Calculated properties

[r2SCAN + dilute-defect thermodynamics] hexagonal TaSi2 (tantalum disilicide) [P6222], tantalum-site vacancy (remark: this method missed its lab check on diffusion in compounds): effective formation energy at 300 °C in the stoichiometric crystal = 2.00 eV, effective formation energy at 300 °C with 0.2 at.% excess Si = 0.00 eV, effective formation energy at 300 °C with 0.2 at.% excess Ta = 4.26 eV
[r2SCAN + dilute-defect thermodynamics] orthorhombic Al6Re [Cmcm], aluminum self-interstitial, two Al atoms sharing one Al site, pair axis roughly ∥ ⟨1-12⟩ (remark: not checked against measurements): effective formation energy at 300 °C in the stoichiometric crystal = 1.29 eV, effective formation energy at 300 °C with 0.2 at.% excess Al = 1.11 eV, effective formation energy at 300 °C with 0.2 at.% excess Re = 1.57 eV
[PBEsol + dilute-defect thermodynamics] tetragonal Hf2Si (dihafnium silicide) [I4/mcm], hafnium-on-silicon antisite defect (remark: not checked against measurements): effective formation energy at 300 °C in the stoichiometric crystal = 3.44 eV, effective formation energy at 300 °C with 0.2 at.% excess Hf = 0.00 eV, effective formation energy at 300 °C with 0.2 at.% excess Si = 6.03 eV
[r2SCAN + dilute-defect thermodynamics] tetragonal Al3Ti (titanium trialuminide) [I4/mmm], aluminum-site vacancy, D022, mult. 4, site sym. -4m2 (remark: this method missed its lab check on diffusion in compounds; uses lower magnetic states in which it wasn't relaxed): effective formation energy at 300 °C in the stoichiometric crystal = 2.65 eV, effective formation energy at 300 °C with 0.2 at.% excess Al = 2.98 eV, effective formation energy at 300 °C with 0.2 at.% excess Ti = 2.31 eV
[RPBE + dilute-defect thermodynamics] orthorhombic LuSi (lutetium monosilicide) [Cmcm], Lu_Si antisite paired with an Si interstitial, most stable of the geometries considered (remark: not checked against measurements): effective formation energy at 300 °C in the stoichiometric crystal = 6.15 eV, effective formation energy at 300 °C with 0.2 at.% excess Lu = 4.30 eV, effective formation energy at 300 °C with 0.2 at.% excess Si = 7.39 eV
[RPBE + dilute-defect thermodynamics] orthorhombic Al3Ni5 [Cmmm], aluminum self-interstitial, ~⟨100⟩ Al-Ni dumbbell interstitial on the Ni sublattice, b > a (remark: not checked against measurements): effective formation energy at 300 °C in the stoichiometric crystal = 4.05 eV, effective formation energy at 300 °C with 0.2 at.% excess Al = 3.80 eV, effective formation energy at 300 °C with 0.2 at.% excess Ni = 4.31 eV
[PBEsol + dilute-defect thermodynamics] orthorhombic Al3Ni [Pnma], aluminum-site vacancy, Wyckoff multiplicity 4, site symmetry .m. (remark: the same calculation in r2SCAN missed its lab check on diffusion in compounds): effective formation energy at 300 °C in the stoichiometric crystal = 1.59 eV, effective formation energy at 300 °C with 0.2 at.% excess Al = 1.94 eV, effective formation energy at 300 °C with 0.2 at.% excess Ni = 1.33 eV
[RPBE + dilute-defect thermodynamics] tetragonal Al3Hf [I4/mmm], hafnium-site vacancy, Strukturbericht D0_22 (remark: the same calculation in r2SCAN missed its lab check on diffusion in compounds): effective formation energy at 300 °C in the stoichiometric crystal = 1.82 eV, effective formation energy at 300 °C with 0.2 at.% excess Al = 0.35 eV, effective formation energy at 300 °C with 0.2 at.% excess Hf = 2.55 eV
[RPBE + dilute-defect thermodynamics] monoclinic AlCu [C2/m], aluminum self-interstitial, interstitial void site, not a split interstitial, lowest-energy configuration found, cell setting with β = 125° (remark: not checked against measurements): effective formation energy at 300 °C in the stoichiometric crystal = 1.34 eV, effective formation energy at 300 °C with 0.2 at.% excess Al = 1.09 eV, effective formation energy at 300 °C with 0.2 at.% excess Cu = 1.52 eV
[PBEsol + dilute-defect thermodynamics] trigonal Al3Ni2 [P-3m1], nickel-site vacancy (remark: the same calculation in r2SCAN missed its lab check on diffusion in compounds): effective formation energy at 300 °C in the stoichiometric crystal = 0.71 eV, effective formation energy at 300 °C with 0.2 at.% excess Al = 0.39 eV, effective formation energy at 300 °C with 0.2 at.% excess Ni = 1.24 eV
[r2SCAN + dilute-defect thermodynamics] cubic Al3Li [Pm-3m], lithium self-interstitial, Li-Li dumbbell on the Li site, approximately along ⟨001⟩ (remark: not checked against measurements): effective formation energy at 300 °C in the stoichiometric crystal = 2.11 eV, effective formation energy at 300 °C with 0.2 at.% excess Al = 2.20 eV, effective formation energy at 300 °C with 0.2 at.% excess Li = 2.03 eV
[PBEsol + dilute-defect thermodynamics] CaSi2 [R-3m], Ca vacancy (remark: the same calculation in r2SCAN missed its lab check on diffusion in compounds): effective formation energy at 300 °C in the stoichiometric crystal = 1.04 eV, effective formation energy at 300 °C with 0.2 at.% excess Ca = 3.19 eV, effective formation energy at 300 °C with 0.2 at.% excess Si = 0.19 eV
[r2SCAN + dilute-defect thermodynamics] trigonal Al3Pd2 [P-3m1], palladium-on-aluminum antisite defect, crystallographic orbit of multiplicity 1, site-symmetry group -3m. (remark: not checked against measurements): effective formation energy at 300 °C in the stoichiometric crystal = 2.92 eV, effective formation energy at 300 °C with 0.2 at.% excess Al = 3.51 eV, effective formation energy at 300 °C with 0.2 at.% excess Pd = 1.93 eV
[PBEsol + dilute-defect thermodynamics] orthorhombic Ru2Si [Pnma], ruthenium self-interstitial, Ru-Ru dumbbell on the Ru site, approximately along ⟨010⟩ (remark: not checked against measurements): effective formation energy at 300 °C in the stoichiometric crystal = 4.45 eV, effective formation energy at 300 °C with 0.2 at.% excess Ru = 4.11 eV, effective formation energy at 300 °C with 0.2 at.% excess Si = 4.80 eV
[PBEsol + dilute-defect thermodynamics] cubic AlOs [Pm-3m], aluminum-site vacancy (remark: the same calculation in r2SCAN missed its lab check on diffusion in compounds; uses lower magnetic states in which it wasn't relaxed): effective formation energy at 300 °C in the stoichiometric crystal = 3.46 eV, effective formation energy at 300 °C with 0.2 at.% excess Al = 4.01 eV, effective formation energy at 300 °C with 0.2 at.% excess Os = 2.91 eV
[PBEsol + dilute-defect thermodynamics] cubic CoSi (cobalt monosilicide) [P213], silicon-site vacancy (remark: the same calculation in r2SCAN missed its lab check on diffusion in compounds): effective formation energy at 300 °C in the stoichiometric crystal = 1.92 eV, effective formation energy at 300 °C with 0.2 at.% excess Co = 1.24 eV, effective formation energy at 300 °C with 0.2 at.% excess Si = 3.27 eV
[r2SCAN + dilute-defect thermodynamics] tetragonal Al3Os2 [I4/mmm], osmium-on-aluminum antisite defect, Wyckoff multiplicity 2, site symmetry 4/mmm (remark: not checked against measurements; uses lower magnetic states in which it wasn't relaxed): effective formation energy at 300 °C in the stoichiometric crystal = 1.33 eV, effective formation energy at 300 °C with 0.2 at.% excess Al = 2.67 eV, effective formation energy at 300 °C with 0.2 at.% excess Os = 0.00 eV
[r2SCAN + dilute-defect thermodynamics] RhSi [Pnma], Si vacancy (remark: this method missed its lab check on diffusion in compounds): effective formation energy at 300 °C in the stoichiometric crystal = 2.16 eV, effective formation energy at 300 °C with 0.2 at.% excess Rh = 0.54 eV, effective formation energy at 300 °C with 0.2 at.% excess Si = 3.65 eV
[r2SCAN + dilute-defect thermodynamics] orthorhombic YSi (yttrium monosilicide) [Cmcm], yttrium-on-silicon antisite defect (remark: not checked against measurements; uses lower magnetic states in which it wasn't relaxed): effective formation energy at 300 °C in the stoichiometric crystal = 4.74 eV, effective formation energy at 300 °C with 0.2 at.% excess Si = 7.48 eV, effective formation energy at 300 °C with 0.2 at.% excess Y = 0.59 eV
[RPBE + dilute-defect thermodynamics] orthorhombic Ni2Si (dinickel silicide) [Pnma], nickel self-interstitial, Ni-Ni dumbbell on the Ni site, approximately along ⟨001⟩ (remark: not checked against measurements): effective formation energy at 300 °C in the stoichiometric crystal = 3.00 eV, effective formation energy at 300 °C with 0.2 at.% excess Ni = 2.73 eV, effective formation energy at 300 °C with 0.2 at.% excess Si = 3.79 eV
[RPBE + dilute-defect thermodynamics] Al3Zr [I4/mmm], Zr on Al's site, site of multiplicity 4 and symmetry mmm., D023 structure (remark: not checked against measurements): effective formation energy at 300 °C in the stoichiometric crystal = 2.47 eV, effective formation energy at 300 °C with 0.2 at.% excess Al = 4.32 eV, effective formation energy at 300 °C with 0.2 at.% excess Zr = 1.04 eV
[PBEsol + dilute-defect thermodynamics] PtAl [P213], Pt on Al's site (remark: not checked against measurements): effective formation energy at 300 °C in the stoichiometric crystal = 1.56 eV, effective formation energy at 300 °C with 0.2 at.% excess Al = 3.85 eV, effective formation energy at 300 °C with 0.2 at.% excess Pt = 0.00 eV